Simulation summary

Task: estimate the DD-PBE0 on HSE06 geometries result for a complex of aluminum at the hafnium position and tungsten at the hafnium position in monoclinic HfO₂ (charge 0, spin 1/2, about C1 symmetry, nucleus: W with 7 O at 1.93 to 2.20 Å, part of the defect and with the most spin) (remark: transition-metal guests' couplings missed their lab check; the orbital term is left out, and may be large; the isotropic part lacks core polarization).
Answer: anisotropic ¹⁸³W hyperfine coupling constant b (A∥ = a + 2b) 36.8 MHz